Calculated properties

crystal & system & method & remark & result \\
\hline
Cu deposited on Cu(111) by thermal ALD, [Cu(iPr-amd)]2 dose followed by O$_{3}$ dose & doses: 10 Pa for 2 s then 100 Pa for 10 s, with 5 s purges, iPr-amd: N,N'-diisopropylacetamidinate & a mean-field microkinetic model on RPBE//rev-vdW-DF2 (worse than guessing on published processes) & this model missed its lab check; the growth of metal is probably false, as such processes give oxides; the precursor already loosens a ligand as it lands; the model has no sink for the precursor's carbon, so any that stays limits growth; saturation is unsure, as dense layers rebuild the surface; no growth of Cu, with solid CuO favoured; that may be false, as this functional puts deposition too far uphill & net Cu growth per cycle (100 °C) 0.00 atoms/nm²; net Cu growth per cycle (200 °C) 0.00 atoms/nm² \\
thermal ALD of CuAl2 on Al-terminated θ-CuAl2(001) from [Cu(Me-amd)]2, then AlH3(N(CH3)3) & doses: 10 Pa for 2 s then 100 Pa for 10 s, with 5 s purges, Me-amd: N,N'-dimethylacetamidinate & a mean-field microkinetic model on r2SCAN+rVV10//rev-vdW-DF2 (worse than guessing on published processes) & this model missed its lab check; growth from the precursor alone may be false; the precursor already loosens a ligand as it lands; the model has no sink for the precursor's carbon, so any that stays limits growth; saturation is unsure, as dense layers rebuild the surface; unlimited, CVD-like growth from an endless supply of gas, off the film's composition, with solid C favoured & net Cu growth per cycle (400 °C) 7300 atoms/nm² \\